BaPdH3 (Pm-3m) / r²SCAN / volume 12.5 Å³ per atom